compound, symmetry, system, theory, remark, result
SrMgGe, Pnma, "(001) surface, ending in Sr over Ge", r²SCAN, -, outward relaxation of surface Sr atoms relative to the slab center 0.09 angstrom
NaCl-type ScBi(111), -, half a plane of Sc termination above Bi, r²SCAN+rVV10, -, outward relaxation of surface Sc atoms relative to the slab center -0.70 angstrom
monoclinic V5Te8(20-1), C2/m, half a plane of V termination above Te, r²SCAN+rVV10, -, outward relaxation of surface V atoms relative to the slab center -0.44 angstrom
monoclinic AgSnVO5(100), C2/c, O termination above O and AgSnVO, r²SCAN, -, outward relaxation of surface O atoms relative to the slab center -0.10 angstrom
low-temperature phase MnBi(0001), -, half a plane of Bi termination above Mn, r²SCAN, -, outward relaxation of surface Bi atoms relative to the slab center 0.06 angstrom
monoclinic Pb2UTeO8(010), P2_1/c, O termination above Pb, r²SCAN, -, outward relaxation of surface O atoms relative to the slab center -0.36 angstrom
monoclinic Gd2CoGe2(100), C2/m, half a plane of Gd2Ge2 termination above Ge, r²SCAN, -, outward relaxation of surface Gd atoms relative to the slab center -0.12 angstrom; outward relaxation of surface Ge atoms relative to the slab center -0.20 angstrom
triclinic C2H4CuN8O2(100), P-1, H termination above 2 N, r²SCAN+rVV10, -, outward relaxation of surface H atoms relative to the slab center -0.44 angstrom
monoclinic YVOSe2(20-1), C2/m, half a plane of V termination above Se, r²SCAN, -, outward relaxation of surface V atoms relative to the slab center -1.11 angstrom
monoclinic CaLa5Y6(10-1), C2/m, CaLa5Y6 termination above CaLa5Y6, r²SCAN, -, outward relaxation of surface Y atoms relative to the slab center -0.19 angstrom; outward relaxation of surface La atoms relative to the slab center 0.09 angstrom; outward relaxation of surface Ca atoms relative to the slab center 0.17 angstrom
monoclinic AsSe2(001), C2/m, Se termination above Se and As, r²SCAN+rVV10, -, outward relaxation of surface Se atoms relative to the slab center 0.02 angstrom
tetragonal BaAu3Ge(100), P4/nmm, half a plane of BaAuGe termination above 2 Au, r²SCAN, -, outward relaxation of surface Ba atoms relative to the slab center -0.12 angstrom; outward relaxation of surface Ge atoms relative to the slab center -0.01 angstrom; outward relaxation of surface Au atoms relative to the slab center -0.33 angstrom
MgInAlF6, P312, "(2-1-14) surface, ending in MgInAlF6 over MgInAlF6", r²SCAN, -, outward relaxation of surface Al atoms relative to the slab center -0.47 angstrom; outward relaxation of surface Mg atoms relative to the slab center -0.54 angstrom; outward relaxation of surface In atoms relative to the slab center -0.32 angstrom
rhombohedral LiHF2(11-20), R-3m, LiHF2 termination above LiHF2, r²SCAN, -, outward relaxation of surface Li atoms relative to the slab center -0.22 angstrom; outward relaxation of surface H atoms relative to the slab center 0.01 angstrom; outward relaxation of surface F atoms relative to the slab center -0.01 angstrom
CaCuAs, P63/mmc, "(0001) surface, ending in half a plane of Ca over CuAs", r²SCAN, "The ionisation energy lies outside the usual range, so it may be wrong", outward relaxation of surface Ca atoms relative to the slab center -0.37 angstrom
FeGe, C2/m, "(010) surface, ending in FeGe over FeGe", r²SCAN, -, outward relaxation of surface Fe atoms relative to the slab center -0.07 angstrom